At the PET-OMat-S (machine-learned potential) level, CNNb2 (C2/m) (ε_biax = -4.5% in the (001) plane) shows a strain energy Es of 92.15 meV/atom and a mean biaxial stress (tension positive) of -30.77 GPa.
According to WC, NaCl-type ITl ((001) plane strained biaxially by +1%, remaining dimensions unchanged) has a strain energy Es of 1.522 meV/atom and a mean biaxial stress (tension positive) of 0.581 GPa.
At the SevenNet-l3i5 (machine-learned potential) level, the Fe-Co-Ni compound Fe2CoNi (Pmma) (ε_biax = +2% in the (010) plane) shows a strain energy Es of 4.338 meV/atom and a mean biaxial stress (tension positive) of 2.630 GPa.
At the PBEsol level, O2Si (P6_422) (under uniaxial strain of +1% in the [11-20] direction, other dimensions fixed) shows a strain energy Es of 0.697 meV/atom and a tension-positive uniaxial stress of 1.971 GPa.
According to MACE-MPA-0 (machine-learned potential), Ba2ZrTiO6 (barium zirconium titanium oxide) (P4/mmm) (-1% uniaxial deformation along [001]) has a strain energy Es of 1.105 meV/atom and a tension-positive uniaxial stress of -2.510 GPa.
At the PBE level, wurtzite AlSb (P63mc) (+1% biaxial strain in the (0001) plane, other dimensions held) shows a strain energy Es of 2.210 meV/atom and a mean biaxial stress (tension positive) of 1.183 GPa.
According to PBEsol, AsGa3O12P2 (C2) ((100) plane strained biaxially by +1.6%, remaining dimensions unchanged) has a strain energy Es of 1.928 meV/atom and a mean biaxial stress (tension positive) of 1.425 GPa.
According to optB88-vdW, rock-salt PbTe (Fm-3m) (-1% uniaxial strain along [001]) has a strain energy Es of 1.174 meV/atom and a tension-positive uniaxial stress of -1.046 GPa.
According to Tersoff (force field), ordered Ge0.25Si0.75 (P3m1) (ε_biax = +1% in the (10-10) plane) has a strain energy Es of 2.410 meV/atom and a mean biaxial stress (tension positive) of 1.843 GPa.
According to RPBE, Li3LaBi2 (P-3m1) (-1% biaxial strain in the (0001) plane) has a strain energy Es of 1.274 meV/atom and a mean biaxial stress (tension positive) of -0.819 GPa.
According to PBEsol, Sc5InN6 (scandium indium nitride) (C2/m) ((100) plane strained biaxially by +1%, remaining dimensions unchanged) has a strain energy Es of 3.353 meV/atom and a mean biaxial stress (tension positive) of 4.913 GPa.
According to r²SCAN, LaBiAl2O6 (lanthanum bismuth aluminum oxide) (I-42m) (ε_biax = +2.4% in the (001) plane) has a strain energy Es of 11.80 meV/atom and a mean biaxial stress (tension positive) of 7.227 GPa.
At the PBE level, a 2D slab of AlN (aluminum nitride) (+1.6% uniaxial strain along the shortest lattice vector, other dimensions fixed) shows a strain energy Es of 4.719 meV/atom and a 2D uniaxial stress σ (positive in tension) of 2.208 N/m.
According to SevenNet-l3i5 (machine-learned potential), Al2GaAs3 (I-4m2) (+3% biaxial strain in the (110) plane) has a strain energy Es of 11.42 meV/atom and a mean biaxial stress (tension positive) of 2.563 GPa.
At the CHGNet 0.3.0 (machine-learned potential) level, SnF2 (tin fluoride) (P4_12_12) (ε_biax = -1% in the (110) plane) shows a strain energy Es of 0.739 meV/atom and a mean biaxial stress (tension positive) of -0.635 GPa.
At the CHGNet 0.3.0 (machine-learned potential) level, Ca2AuAs (calcium gold arsenide) (Fm-3m) (ε_biax = -1.5% in the (110) plane) shows a strain energy Es of 1.762 meV/atom and a mean biaxial stress (tension positive) of -0.816 GPa.
According to PBE, a 2D slab of WMo2Re2S10 (tungsten molybdenum rhenium sulfide) (+3.6% in-plane biaxial strain) has a strain energy Es of 34.06 meV/atom and an average in-plane stress (tensile positive) of 4.845 N/m.
At the PET-MAD-S 1.6 (machine-learned potential) level, ordered Ge1.5Sn1.5N4 (P-6) (ε_biax = -1.2% in the (0001) plane) shows a strain energy Es of 3.098 meV/atom and a mean biaxial stress (tension positive) of -2.871 GPa.
At the PET-OMat-S (machine-learned potential) level, Mn3PtN (manganese platinum nitride) (R-3m) ((10-10) plane strained biaxially by +3%, remaining dimensions unchanged) shows a strain energy Es of 30.90 meV/atom and a mean biaxial stress (tension positive) of 12.30 GPa.
At the MACE-MPA-0+D3(BJ) (machine-learned potential) level, Bi5Sb3Se12 (Pm) (strained +1.8% in shear between [100] and [010]) shows a strain energy Es of 0.687 meV/atom and a stress in shear of 0.442 GPa.
According to SevenNet-0 (machine-learned potential), GeNbSb (P4/nmm) (-1.5% uniaxial deformation along [110]) has a strain energy Es of 2.565 meV/atom and a tension-positive uniaxial stress of -2.816 GPa.
According to GFN1-xTB (tight binding), CNTi2 (R-3m) (+1.2% uniaxial deformation along [1-100]) has a strain energy Es of 1.455 meV/atom and a tension-positive uniaxial stress of 3.759 GPa.
According to CHGNet 0.3.0 (machine-learned potential), the Mn-Sn compound Mn3Sn (I4/mmm) ((001) plane strained biaxially by +3.6%, remaining dimensions unchanged) has a strain energy Es of 9.776 meV/atom and a mean biaxial stress (tension positive) of 4.647 GPa.
At the MACE-MPA-0 (machine-learned potential) level, Pb5Se2Te3 (C2/m) (-0.5% biaxial strain in the (001) plane) shows a strain energy Es of 0.405 meV/atom and a mean biaxial stress (tension positive) of -0.391 GPa.
At the PET-MAD-S 1.6 (machine-learned potential) level, Al4GaP2Sb3 (R3m) (ε_biax = -2.25% in the (10-10) plane) shows a strain energy Es of 10.41 meV/atom and a mean biaxial stress (tension positive) of -2.927 GPa.
At the LDA level, InAlS3 (indium aluminum sulfide) (P6_3/mmc) (under uniaxial strain of +1% in the [11-20] direction, other dimensions fixed) shows a strain energy Es of 0.774 meV/atom and a tension-positive uniaxial stress of 1.230 GPa.
According to PBE, ScLuO3 (scandium lutetium oxide) (P3m1) (ε_biax = +1.2% in the (0001) plane) (remark: doubtful) has a strain energy Es of 2.959 meV/atom.
According to PET-OMat-S+D3(BJ) (machine-learned potential), BiSb3Te6 (Pm) (-3% uniaxial strain along [010]) has a strain energy Es of 3.147 meV/atom and a tension-positive uniaxial stress of -1.074 GPa.
According to GFN1-xTB (tight binding), As5Ga5InSb (P3m1) (ε_biax = +2.4% in the (0001) plane) has a strain energy Es of 10.21 meV/atom and a mean biaxial stress (tension positive) of 2.615 GPa.
At the PET-MAD-S 1.6 (machine-learned potential) level, ordered Ga1.5Al0.5O3 (Cm) (ε_biax = +1% in the (001) plane) shows a strain energy Es of 2.406 meV/atom and a mean biaxial stress (tension positive) of 3.735 GPa.
At the PET-OMat-S+D3(BJ) (machine-learned potential) level, CdHgZn2S4 (cadmium mercury zinc sulfide) (Cm) (ε_biax = -2.4% in the (010) plane) shows a strain energy Es of 7.921 meV/atom and a mean biaxial stress (tension positive) of -2.234 GPa.
At the SevenNet-l3i5 (machine-learned potential) level, the Ru-Ir-Co compound RuIrCo (P3m1) (ε_biax = -1.5% in the (0001) plane) shows a strain energy Es of 14.54 meV/atom and a mean biaxial stress (tension positive) of -12.34 GPa.